Calculated properties

Within HSE06, an oxygen divacancy in tetragonal zirconium silicate (I41/amd) (charge state -3, total spin 1/2, approximate point group C1) is found to have a total spin population on the O atoms of 0.19 electrons, a total spin population on the Si atoms of 0.07 electrons and a total spin population on the Zr atoms of 0.73 electrons. Within HSE06, substitutional Ru on the Zr site in baddeleyite (zirconium dioxide) (0 charge state, S = 1, near-C1 symmetry) is found to have a total spin population on the O atoms of 0.38 electrons, a total spin population on the Ru atoms of 1.59 electrons and a total spin population on the Zr atoms of 0.03 electrons. Within DD-PBE0 on HSE06 geometries, substitutional S on the O site complexed with interstitial O in α-quartz silica (P3221) (charge state +1, total spin 1/2, approximate point group C1) is found to have a total spin population on the O atoms of 0.28 electrons, a total spin population on the S atoms of 0.71 electrons and a total spin population on the Si atoms of 0.00 electrons. Substitutional Zn on the Y site in cubic yttria (q = -2, S = 1/2, 6-fold coordinated Y site with a mean O–Y distance of 2.28 Å, approximate C1 symmetry) was studied in DD-PBE0 on HSE06 geometries (remark: this charge is never the stable one), where its total spin population on the O atoms equals 0.38 electrons, its total spin population on the Y atoms equals 0.28 electrons and its total spin population on the Zn atoms equals 0.34 electrons. Within PBEsol on HSE06 geometries, substitutional Re on the Ti site in tetragonal STO (I4/mcm) (charge state +2, total spin 1/2, approximate point group C1) (remark: some of the distortion may be the host's own) is found to have a total spin population on the O atoms of 0.30 electrons, a total spin population on the Re atoms of 0.49 electrons, a total spin population on the Sr atoms of 0.02 electrons and a total spin population on the Ti atoms of 0.20 electrons.